Calculated properties

We ran CCSD(T)//ωB97X-D3(BJ) on cleavage of the CoO–F bond in gas-phase CoOF (remark: not checked against measurements; some of this molecule's thresholds have a large triples correction) and found that its bond dissociation energy at 0 K is 5.07 eV. When the gas-phase dissociation AsCl2(NEtMe) → AsCl(NEtMe) + Cl is calculated with ωB97M-V//ωB97X-D3(BJ) (remark: not checked against measurements), the bond dissociation energy at 0 K is 3.34 eV. When the gas-phase dissociation SnMe3(vinyl) → SnMe3 + C2H3 is calculated with ωB97M-V//ωB97X-D3(BJ) (remark: not checked against measurements), the bond dissociation energy at 0 K is 3.31 eV. We ran PBE0-D3(BJ)//ωB97X-D3(BJ) on the loss of PH₃ from W(CO)₃(PH₃) to give W(CO)₃ in the gas phase (remark: not checked against measurements) and found that its bond dissociation energy at 0 K is 1.64 eV. We ran B2GP-PLYP-D3(BJ)//ωB97X-D3(BJ) on the gas-phase dissociation dmp → CH2NMe2 + C2H4 (parent molecule: 3-dimethylaminopropyl radical) (remark: not checked against measurements) and found that its bond dissociation energy at 0 K is 0.57 eV. We ran ωB97M-V//ωB97X-D3(BJ) on the gas-phase dissociation MnCp → Mn + Cp (remark: not checked against measurements) and found that its bond dissociation energy at 0 K is 2.19 eV. We ran PBE0-D3(BJ)//ωB97X-D3(BJ) on the gas-phase dissociation SiOBr2 → SiBr2 + O (remark: not checked against measurements) and found that its bond dissociation energy at 0 K is 5.31 eV. When the gas-phase dissociation Sn(vinyl)2 → Sn(vinyl) + C2H3 is calculated with CCSD(T)//ωB97X-D3(BJ) (remark: not checked against measurements), the bond dissociation energy at 0 K is 2.81 eV. We ran ωB97M-V//ωB97X-D3(BJ) on the gas-phase dissociation Ta(NtBu)F2 → TaF2 + NtBu (remark: not checked against measurements; a ground state's spin is unsure) and found that its bond dissociation energy at 0 K is 5.94 eV. We ran ωB97M-V//ωB97X-D3(BJ) on the gas-phase dissociation SiH2=NH → SiH2 + NH (parent molecule: silanimine) (remark: not checked against measurements) and found that its bond dissociation energy at 0 K is 4.57 eV. When cleavage of the SF₃Cl–F bond in gas-phase SF₄Cl is calculated with PBE0-D3(BJ)//ωB97X-D3(BJ) (remark: not checked against measurements), the bond dissociation energy at 0 K is 1.96 eV. When cleavage of the Mg(OH)–Cl bond in gas-phase MgCl(OH) is calculated with PBE0-D3(BJ)//ωB97X-D3(BJ) (remark: not checked against measurements), the bond dissociation energy at 0 K is 4.66 eV. We ran CCSD(T)//ωB97X-D3(BJ) on the gas-phase dissociation AlBr3(CO) → AlBr2(CO) + Br (remark: not checked against measurements) and found that its bond dissociation energy at 0 K is 4.38 eV. We ran PBE0-D3(BJ)//ωB97X-D3(BJ) on cleavage of the SnHBr–Br bond in gas-phase SnHBr₂ (remark: not checked against measurements) and found that its bond dissociation energy at 0 K is 2.04 eV. We ran B2GP-PLYP-D3(BJ)//ωB97X-D3(BJ) on cleavage of the SiCl₃–Br bond in gas-phase SiCl₃Br (remark: not checked against measurements) and found that its bond dissociation energy at 0 K is 3.87 eV. When cleavage of the SiCl₂I–Br bond in gas-phase SiCl₂BrI is calculated with PBE0-D3(BJ)//ωB97X-D3(BJ) (remark: not checked against measurements), the bond dissociation energy at 0 K is 3.72 eV. When cleavage of the OsO₃–O bond in gas-phase OsO₄ is calculated with CCSD(T)//ωB97X-D3(BJ) (remark: not checked against measurements; some of this molecule's thresholds have a large triples correction), the bond dissociation energy at 0 K is 4.43 eV. We ran ωB97M-V//ωB97X-D3(BJ) on cleavage of the CF₃O–O bond in gas-phase CF₃OO (parent molecule: trifluoromethylperoxyl radical) (remark: not checked against measurements) and found that its bond dissociation energy at 0 K is 2.65 eV. When the gas-phase dissociation RuCpCl → RuCp + Cl is calculated with r2SCAN-D4//ωB97X-D3(BJ) (remark: not checked against measurements), the bond dissociation energy at 0 K is 5.09 eV. We ran PBE0-D3(BJ)//ωB97X-D3(BJ) on the gas-phase dissociation GeMe4 → GeMe3 + CH3 (remark: not checked against measurements) and found that its bond dissociation energy at 0 K is 3.34 eV. We ran r2SCAN-D4//ωB97X-D3(BJ) on the gas-phase dissociation RuCp(dmpd) → RuCp + dmpd (dmpd: 2,4-dimethylpentadienyl) (remark: not checked against measurements) and found that its bond dissociation energy at 0 K is 5.08 eV. We ran B2GP-PLYP-D3(BJ)//ωB97X-D3(BJ) on cleavage of the Sb(OH)₂–O bond in gas-phase SbO(OH)₂ (remark: not checked against measurements) and found that its bond dissociation energy at 0 K is 3.14 eV. When the gas-phase dissociation Mo(NtBu)2(NH2)2 → Mo(NtBu)(NH2)2 + NtBu is calculated with PBE0-D3(BJ)//ωB97X-D3(BJ) (remark: not checked against measurements; a ground state's spin is unsure), the bond dissociation energy at 0 K is 4.93 eV. When the gas-phase dissociation 1,4-C6H4(NH2)2 → C6H6N (SMILES Nc1cc[c]cc1) + NH2 (parent molecule: 1,4-diaminobenzene) is calculated with B2GP-PLYP-D3(BJ)//ωB97X-D3(BJ) (remark: not checked against measurements), the bond dissociation energy at 0 K is 4.40 eV. When the loss of PH₃ from NiCl₂(PH₃) to give NiCl₂ in the gas phase is calculated with PBE0-D3(BJ)//ωB97X-D3(BJ) (remark: not checked against measurements), the bond dissociation energy at 0 K is 0.86 eV. When cleavage of the TaO–O bond in gas-phase TaO₂ is calculated with B2GP-PLYP-D3(BJ)//ωB97X-D3(BJ) (remark: not checked against measurements), the bond dissociation energy at 0 K is 6.86 eV. When cleavage of the N₂H₃–H bond in gas-phase N₂H₄ (parent molecule: hydrazine) is calculated with PBE0-D3(BJ)//ωB97X-D3(BJ) (remark: not checked against measurements), the bond dissociation energy at 0 K is 3.27 eV. When cleavage of the AlH(OSiH₃)–H bond in gas-phase AlH₂(OSiH₃) is calculated with r2SCAN-D4//ωB97X-D3(BJ) (remark: not checked against measurements), the bond dissociation energy at 0 K is 3.40 eV. When the gas-phase dissociation InHEt2 → InEt2 + H is calculated with B2GP-PLYP-D3(BJ)//ωB97X-D3(BJ) (remark: not checked against measurements), the bond dissociation energy at 0 K is 2.88 eV. When cleavage of the Pd(OH)–O bond in gas-phase PdO(OH) is calculated with B2GP-PLYP-D3(BJ)//ωB97X-D3(BJ) (remark: not checked against measurements), the bond dissociation energy at 0 K is 2.54 eV. When the gas-phase dissociation TiMeF → TiMe + F is calculated with PBE0-D3(BJ)//ωB97X-D3(BJ) (remark: not checked against measurements), the bond dissociation energy at 0 K is 6.23 eV. When the gas-phase dissociation GeCl3(acac) → GeCl3 + acac (acac: acetylacetonato) is calculated with B2GP-PLYP-D3(BJ)//ωB97X-D3(BJ) (remark: not checked against measurements), the bond dissociation energy at 0 K is 3.15 eV.